| Compound | Space group | Case | Theory | Remark | Result |
|---|---|---|---|---|---|
| monoclinic ZnAsS₃ | C2/m | - | r²SCAN+rVV10+SOC | - | hole mass (harmonic mean over directions) 0.676 m_e |
| hexagonal Sc₃C | P6₃/mcm | - | HSE12 | - | density of states within about 0.2 eV of the Fermi level 0.949 states/eV per atom |
| cubic CuRuHf₂ | Fm3̄m | - | sX-LDA | - | density of states within about 0.2 eV of the Fermi level 0.539 states/eV per atom; mean Fermi velocity 4.203 10⁵ m/s |
| In6P3AsSb2 | P3m1 | - | GGA-PBEsol | - | shear modulus (Hill average) 24.12 GPa; Young's modulus (Hill average) 63.01 GPa; elastic constant C11 89.61 GPa; elastic constant C12 39.90 GPa; elastic constant C13 31.70 GPa; elastic constant C33 102.5 GPa |
| InAlN2 | P3m1 | +0.8% uniaxial strain along [1-100] | PET-MAD-S 1.6 (machine-learned potential) | - | volume 13 Å³ per atom |
| tetragonal AlYOSe₂ | P4/nmm | - | GGA-PBEsol | - | hole mass (harmonic mean over directions) 0.414 m_e |
| tetragonal InAgSiS₄ | I4̄ | on the lattice of AgInSiSe4 | LDA | - | calculated band gap 1.3 eV |
| WAl | P4/nmm | on the lattice of WSi | LDA | without LO-TO splitting | highest zone-center phonon 425 cm⁻¹ |